| Crystal | Space group | Functional | Energy of formation [eV/atom] |
|---|---|---|---|
| monoclinic InSc2Cu3O6 | C2/m | PBEsol | -1.97 |